MACE-MPA-0 (machine-learned potential) predicts that AlBiLaO$_6$Sc (space group No. 146) has a shear sound speed (polycrystalline) of 2.772 km/s and an elastic-constant Debye temperature T$_D$ of 390.9 K. MACE-MPA-0 (machine-learned potential) predicts that FeSTeZr$_6$ (space group No. 174) has a shear sound speed (polycrystalline) of 2.668 km/s and an elastic-constant Debye temperature T$_D$ of 328.4 K. DFT-PBEsol predicts that HfN$_4$Sc$_3$ (space group No. 221) has a shear sound speed (polycrystalline) of 5.169 km/s and an elastic-constant Debye temperature T$_D$ of 759.8 K. PET-OMat-S (machine-learned potential) predicts that BrCa$_2$I$_3$ (space group No. 12) has a shear sound speed (polycrystalline) of 1.493 km/s and an elastic-constant Debye temperature T$_D$ of 143.7 K. PET-OMat-S (machine-learned potential) predicts that Al$_2$InN$_4$Sc (space group No. 8) has a shear sound speed (polycrystalline) of 4.037 km/s and an elastic-constant Debye temperature T$_D$ of 610.1 K. SevenNet-0 (machine-learned potential) predicts that Sr5CaSnGeO2 (space group Amm2) has a shear sound speed (polycrystalline) of 2.252 km/s and an elastic-constant Debye temperature T$_D$ of 251.3 K. DFT (LDA) predicts that CsRbAgSbCl6 (space group F-43m, No. 216) has a shear sound speed (polycrystalline) of 1.810 km/s and an elastic-constant Debye temperature T$_D$ of 199.1 K. PET-MAD-S 1.6 (machine-learned potential) gives As$_4$CdMgSi$_2$ (space group No. 82) a shear sound speed (polycrystalline) of 2.743 km/s and an elastic-constant Debye temperature T$_D$ of 316.6 K. DFT-PBEsol gives Al3As2Sb (space group Imm2) a shear sound speed (polycrystalline) of 2.998 km/s and an elastic-constant Debye temperature T$_D$ of 340.4 K. MACE-MPA-0 (machine-learned potential) predicts that Al$_2$GaLuO$_6$ (space group No. 146) has a shear sound speed (polycrystalline) of 3.724 km/s and an elastic-constant Debye temperature T$_D$ of 571.9 K. PET-MAD-S 1.6 (machine-learned potential) predicts that Al$_4$Cd$_2$S$_5$Se$_3$ (space group No. 8) has a shear sound speed (polycrystalline) of 2.790 km/s and an elastic-constant Debye temperature T$_D$ of 338.9 K. MACE-MPA-0+D3(BJ) (machine-learned potential) gives In$_4$N$_{12}$Sc$_3$Y$_5$ (space group No. 119) a shear sound speed (polycrystalline) of 4.316 km/s and an elastic-constant Debye temperature T$_D$ of 602.9 K. MACE-MPA-0 (machine-learned potential) gives TlInHfZrO6 (space group Cm) a shear sound speed (polycrystalline) of 1.901 km/s and an elastic-constant Debye temperature T$_D$ of 229.8 K. DFT-PBE predicts that CaH$_4$Mg (space group No. 11) has a shear sound speed (polycrystalline) of 3.889 km/s and an elastic-constant Debye temperature T$_D$ of 581.8 K. DFT (LDA) predicts that Mo$_2$Sn$_6$W (space group No. 21) has a shear sound speed (polycrystalline) of 2.772 km/s and an elastic-constant Debye temperature T$_D$ of 345.8 K. PET-MAD-S 1.6 (machine-learned potential) gives Li2La2Si2Ge (space group Cmc21) a shear sound speed (polycrystalline) of 2.926 km/s and an elastic-constant Debye temperature T$_D$ of 347.6 K. GFN1-xTB (tight binding) predicts that AlAs$_3$Ga$_2$ (space group No. 9) has a shear sound speed (polycrystalline) of 2.522 km/s and an elastic-constant Debye temperature T$_D$ of 293.5 K. PET-OMAD-S (machine-learned potential) gives CaCu4Pt (space group P-6m2) a shear sound speed (polycrystalline) of 2.351 km/s and an elastic-constant Debye temperature T$_D$ of 316.6 K. PET-OMat-S (machine-learned potential) gives Ge$_3$Mg$_8$Si (space group No. 221) a shear sound speed (polycrystalline) of 3.799 km/s and an elastic-constant Debye temperature T$_D$ of 447.3 K. PET-MAD-S 1.6 (machine-learned potential) predicts that Cd$_2$GaIn$_3$S$_8$ (space group No. 5) has a shear sound speed (polycrystalline) of 1.961 km/s and an elastic-constant Debye temperature T$_D$ of 222.2 K. DFT (r2SCAN) gives AsIn$_4$P$_2$Sb (space group No. 111) a shear sound speed (polycrystalline) of 2.364 km/s and an elastic-constant Debye temperature T$_D$ of 256.4 K. SevenNet-l3i5 (machine-learned potential) gives Au4Al5Ga3 (space group P-43m) a shear sound speed (polycrystalline) of 1.217 km/s and an elastic-constant Debye temperature T$_D$ of 154.3 K. PET-MAD-S 1.6 (machine-learned potential) gives Ag$_6$AsNa$_3$P$_5$Sc$_3$ (space group No. 143) a shear sound speed (polycrystalline) of 2.570 km/s and an elastic-constant Debye temperature T$_D$ of 322.1 K. DFT (LDA) gives Ca$_2$MoO$_8$W (space group No. 82) a shear sound speed (polycrystalline) of 2.429 km/s and an elastic-constant Debye temperature T$_D$ of 353.2 K.